Q: What does harmonic transition-state theory on optB88-vdW//rev-vdW-DF2 give for the reaction Rh(acac)(cod)* + O* → Rh(cod)* + CH3C(O)2CHC(CH3)O* on Rh(211) (acac: acetylacetonate, cod: 1,5-cyclooctadiene) (remark: the same calculation in rev-vdW-DF2 missed its lab check on barriers; the path may rise further; a lower path, on which other bonds change too, may exist; the barrier may be far too high, as the path may not begin at the reactant's lowest pose; only an estimate, as no saddle converged)?
A: The log₁₀(k1/s⁻¹), forward step, per site with θ = 1 for each adsorbed reactant, T = 400 °C is -1.1 and the lg(k_rev/s⁻¹) at 300 °C, site-normalised, unit coverages is -1.4.

Task: estimate the DFT-r2SCAN result for an O atom (bonded to 1 In and 2 Ga; to 1 In, 2 Ga and 1 Zn without the defect; 2.12 Å from the defect) at an O vacancy holding one H (charge +1; as H on metal; the missing O was bonded to 1 In and 2 Ga; nearest metals Ga at 1.8 Å, Ga at 2.2 Å, In at 3.3 Å, In at 3.4 Å and Ga at 3.5 Å) in amorphous In-Ga-Zn oxide (In:Ga:Zn = 1:2:1) (remark: not checked against measurements; a learned potential made the glass; without the cell's charged background, about 0.2 eV higher per unit of positive charge; with the core hole its sign may differ).
Answer: ΔEB(O 1s, initial state) with respect to the pristine-film O average -0.04 eV and change in the atom's initial-state O 1s binding energy on introducing the defect 0.23 eV

Task: estimate the r2SCAN+rVV10 on r2SCAN geometries result for an additional nickel atom in the amorphous MgAl₂O₄ matrix (averaged over the lowest-energy site in each cell) (remark: not checked against measurements; a learned potential made the glass).
Answer: trap level Et − Ev (+1/+2) 1.74 eV, trap level Et − Ev (0/+1) 2.98 eV and trap level Et − Ev (-1/0) 3.97 eV

Task: estimate the HSE06-D3(BJ)//r2SCAN+rVV10 result for the etch step (*Si)3CH + H(g) → (*Si)2CH2 + *Si• (H• breaking the C-Si back bond, from the C side) on H/4H-SiC(000-1) at a coverage of one H on every surface C site (lateral cell size: 0.98 nm²) (remark: this method missed its lab check on barriers; a lower path may exist; on the hexagonally stacked one of this polytype's two terraces; semilocal DFT tends to lower or remove radicals' barriers).
Answer: activation energy Ea with respect to the adsorbed reactant state 1.17 eV, ΔE‡ measured from the separated reactants 1.14 eV, Ea,rev 0.69 eV and largest energy rise from any state to a later one on the reaction profile (overall barrier) 1.17 eV

Task: estimate the r2SCAN ΔSCF on r2SCAN+rVV10 geometries result for a C atom (bonded to 3 H and N; C-N 1.45 Å; one of 6 alike) of intact adsorbed Hf(NMe2)4 on AlN(0001), with three F for every four top Al atoms (coverage 1.00 per nm²) (remark: not checked against measurements; the slab has an unscreened polarization field; partly dissociated, with a bond stretched by over 18%; a bond of the surface opens).
Answer: C 1s CLS referenced to C bonded to 3 H and N in free Hf(NMe2)4, average of 8 like atoms 0.35 eV, ΔEIS(C 1s) relative to C bonded to 3 H and N in gaseous Hf(NMe2)4, averaged over 8 such atoms 1.20 eV and ΔEFS(C 1s) vs. ⟨C(3 H, N)⟩ over 8 atoms in Hf(NMe2)4(g) -0.85 eV

Task: estimate the PBE0-D3(BJ)/SMD//B3LYP-D4 result for the aqueous reaction HF + Al(OH)2(NH2)(H2O) → NH3 + AlF(OH)2(H2O) (undissociated molecules at 1 mol/L in pure water, no explicit solvent) (remark: checked against only a few measurements; the continuum hydrates HF too weakly).
Answer: free-energy change ΔG from reactants to products at 25 °C -26.3 kJ mol⁻¹

Q: What does optB88-vdW//rev-vdW-DF2 give for the reaction BH2OC(CH3)(CHC(CH3)(O))* → acac* + BH2* on Ni(111) (acac: acetylacetonate) (remark: the same calculation in rev-vdW-DF2 missed its lab check; a lower, chelated state may have been missed)?
A: The reaction barrier measured from the adsorbed reactant is 0.78 eV.

Q: What does TASK on r2SCAN geometries give for SnO2 (P42/mnm) with P on 2.08% of the Sn sites (5.7×10²⁰ cm⁻³) (periodic array of neutral dopants, at the undoped r2SCAN lattice, no spin-orbit coupling) (remark: the same calculation in HSE06 missed its lab check)?
A: The absorption-edge blueshift of the pristine host in the rigid-band approximation (RBA) at equivalent electron doping is 0.956 eV, the rigid-band electron optical effective mass of the undoped host at equal carrier density is 0.358 m_0 and the ħω_p (unscreened, undoped host in the RBA, equal electron density) is 1.49 eV.

Task: estimate the one-shot HSE06 on r2SCAN+rVV10 orbitals and geometries result for a free-standing (111) film of 5 cation layers cut from polar orthorhombic (Pca21) HfO2 (polar axis c, with 4 × (O replaced by NH) on each face per 45 Å² cell) (remark: not checked against measurements; sensitive to the arrangement of H; the k-mesh can miss a band edge).
Answer: ionization energy I at the face with positive polarization charge 4.39 eV, ionization potential of the negatively polarized surface 5.81 eV and theoretical band-gap energy (counting any surface states) 3.5 eV

Q: What does LAK on r2SCAN geometries give for an O atom (bonded to 2 In and 2 Zn; 3.01 Å from the defect) at an O vacancy (charge 0; the missing O was bonded to 1 In, 1 Ga and 2 Zn; nearest metals Ga at 1.6 Å, Zn at 1.7 Å, In at 2.1 Å, Zn at 2.6 Å and Ga at 3.3 Å) in amorphous In-Ga-Zn oxide (In:Ga:Zn = 1:1:4) (remark: such values missed their lab check; a learned potential made the glass)?
A: The ¹⁷O quadrupole coupling constant (C_Q) is -2.10 MHz.

Task: estimate the ωB97M-V/C-PCM//B3LYP-D4 result for the aqueous cleavage of the Si-C bond of SiF3-CH2SiH3 (a cluster model of SiC or SiCO) by OH⁻ with N(CH3)4⁺ (microsolvated by 3 additional H2O, c(preassociated etchant) = 1 mol/L, associative path) (remark: this method missed its lab check; no saddle was found, so a constrained structure stands in for it).
Answer: Gibbs free energy difference ΔG at 25 °C of transition state 1 (Si-O formation accompanied by H transfer) with respect to the sum of the isolated reactants 38.0 kJ mol⁻¹

Task: estimate the binary-encounter-Bethe (BEB) theory on G0W0 levels//ωB97X-D3(BJ) result for gaseous MoH2F2 (name: difluorodihydridomolybdenum) (remark: not checked against measurements; a ground state's spin is unsure).
Answer: electron-impact total ionization cross section (TICS) at 70 eV 7.95 Å², electron-impact total ionization cross section (TICS) at 100 eV 8.10 Å², electron-impact total ionization cross section (TICS) at 200 eV 6.96 Å², electron-impact total ionization cross section (TICS) at 500 eV 4.38 Å² and electron-impact total ionization cross section (TICS) at 1000 eV 2.74 Å²

Task: estimate the DFT-r2SCAN result for Si-site C near the boundary between SiO₂ and polar-face 4H-SiC (4.9 Å into the amorphous SiO2 from interface 1, the Si face, (0001), of 4H-SiC against SiO2, at a site bonded to 4 O, Fermi level at the VBM of 4H-SiC, against graphite and Si) (remark: one site in one model; not checked against measurements).
Answer: E_f (q = 0) 7.19 eV

Q: What does HISS give for an As substitutional on O (As(O)) in bixbyite In₂O₃ (μ_tot(q = +4) = 1 μB, μ_tot(q = +3) = 0 μB) (remark: it has rearranged away from the named sites; one charge is never the lowest (negative U); the host also self-traps holes; such barriers missed their lab check, and real ones can be far lower)?
A: The classical h⁺ capture barrier (CCD curve crossing, q_initial = +3) is 0.23 eV and the Marcus activation energy for hole capture by the defect in charge state +3 is 0.15 eV.

Task: estimate the DLPNO-CCSD(T)/CBS//B3LYP-D4 plus ωB97M-V/SMD solvation result for the aqueous cleavage of the Si-O bond of Si(OH)2F-OSi(OH)3 (a cluster model of SiO2) by acid hydrolysis with H3O⁺ (no further explicit waters, etchant at 1 mol/L, associative path) (remark: this method missed its lab check; with so few waters the barrier may be far off).
Answer: ΔG‡(25 °C, largest rise from reactants or any earlier minimum) 97.7 kJ mol⁻¹ and log10(k_Eyring/s⁻¹) per bond at 25 °C with 1 mol/L etchant -4.3

Task: estimate the DFT-PBEsol result for randomly distributed Mn_Ru substitutional defects in Ru (P6₃/mmc, no. 194) (3.1 per 100 host sites, ferromagnetic initial configuration).
Answer: r.m.s. atomic displacement √⟨u²⟩ relative to the lattice sites 0.02 Å and largest principal lattice strain in any cell vs. the perfect crystal at the same volume (±2 points) 0.2 %

Q: What does HSE06 on r2SCAN geometries give for an In atom (bonded to 5 O; 3.41 Å from the defect) at an O vacancy (charge +2; the missing O was bonded to 3 In; nearest metals In at 2.2 Å, In at 2.4 Å, In at 2.7 Å, Zn at 2.9 Å and In at 3.4 Å) in amorphous In-Zn-O with In:Zn = 5:1 (remark: such values missed their lab check, which had only other elements; a learned potential made the glass)?
A: The ¹¹⁵In NQCC (C_Q) is 96 MHz.

Task: estimate the LAK on r2SCAN geometries result for a Zn atom (bonded to 4 O at 1.93 to 2.01 Å) in amorphous In-Zn-O with In:Zn = 1:5 (melt-quench model no. 5, without defects) (remark: such values missed their lab check; a learned potential made the glass).
Answer: ⁶⁷Zn NMR quadrupolar coupling parameter C_Q -14.5 MHz

Q: What does DFT (LDA) give for h-BN-like Zn₀.₆₇Mg₀.₃₃O with 4.17% Hf and 4.17% compensating vacancies on the cation sublattice, constrained to be planar (0 GPa, Zn₂₈Mg₁₆Hf₂O₄₈ quasirandom supercell, single configuration) (remark: not checked against measurements)?
A: The lattice constant a is 3.414 Å and the c-axis length is 4.332 Å.

Task: estimate the DFT-r2SCAN result for an interstitial H atom next to a Li substitutional on Ga (Hᵢ–Li(Ga)) in wurtzite GaN (charge -1, atom: Li with 1 H at 1.81 Å, 3 N at 1.92 Å and 3 Ga at 2.66 Å, part of the defect).
Answer: ground-state Bader charge of Li 0.82 e

Q: What does DFT-PBEsol give for W solute at the fcc Ir Σ7 (321)[-111] STGB (solute coverage of 1.21 nm⁻²) (remark: the same calculation in r2SCAN missed its lab check; the solute's site lies off the boundary plane)?
A: The segregation energy at the most stable site, relative to the most stable site in bulk Ir (negative = bound) is 0.00 eV.

Q: What does HSE06 on r2SCAN geometries give for MgZnO₂ in space group Pmc2₁ doped to 2.6×10²¹ cm⁻³ with Nb on the Mg sublattice (12.5% of sites) (atomically ordered alloy, neutral dopants on a regular lattice, r2SCAN cell of the dopant-free crystal, SOC off) (remark: not checked against measurements)?
A: The theoretical band centre of the majority-spin Nb d impurity band in the band gap above the VBM is 3.53 eV, the theoretical bottom of the majority-spin Nb d level in the gap, above the valence band edge is 3.50 eV, the theoretical top of the majority-spin Nb d impurity band in the band gap, measured from the valence band maximum is 3.57 eV, the occupation of the majority-spin Nb d level in the band gap is 100 % and the Nb character of the majority spin in-gap Nb d level is 80 %.

Q: What does DFT-PBEsol give for wurtzite ZnO with Y on 4.17% of the cation sites and compensating vacancies on 2.08% of the cation sites (stress-free, one quasi-random Zn45Y2O48 cell, uniform polarization reversal through the layered hexagonal structure) (remark: includes an atom's hop to another site)?
A: The ferroelectric polarization Ps along c, half of the total reversal 2P_s is 85.5 μC/cm².

Q: What does PBE0-D3(BJ)//ωB97X-D3(BJ) give for the Si(OCH₂)(OCH₃)₃ + HBr abstraction channel of the gas-phase Br + Si(OCH₃)₄ reaction?
A: The 298 K reaction enthalpy is 32.8 kJ mol⁻¹.